DFT results

formula & symmetry & functional & result \\
\hline
ZnTlSb & Pnma & r2SCAN+rVV10 & states at Fermi level with spin-orbit coupling 0.004 per eV per atom \\
PaKRbO4 & #107 & r²SCAN & nearest neighbours (Pa–O) 2.00 Å; nearest neighbours (Rb–O) 2.74 Å; nearest neighbours (K–O) 2.80 Å \\
Hg3Cs2Ge2S8 & #2 & r2SCAN+rVV10 & mean electron effective mass 0.36 electron masses \\
UAg2S3 & #12 & r²SCAN & other spins edge below the valence band top 0.59 eV; other spins edge above the conduction band bottom 0.83 eV \\
Ni2AgAsO6 & #146 & r2SCAN+U & volume 10.3 Å³ per atom \\
U2CdRb2Te6 & #12 & r2SCAN+rVV10 & formation energy -0.98 eV per atom \\
Mn3Se2S2 & #2 & r²SCAN & states at the Fermi level per eV per atom of its element (Mn 3d) 0.12; states at the Fermi level per eV per atom of its element (Se 4p) 0.19; states at the Fermi level per eV per atom of its element (S 3p) 0.098 \\
Tl5AuBr8 & I-4 & r2SCAN+rVV10 & electrons per atom (filled shells, Tl 6s) 1.9; band centre from the valence band top (filled shells, Tl 6s) -3.76 eV; electrons per atom (filled shells, Tl 6p) 0.9; electrons per atom (filled shells, Au 5d) 9.2; band centre from the valence band top (filled shells, Au 5d) -4.83 eV; electrons per atom (filled shells, Br 4p) 5.3 \\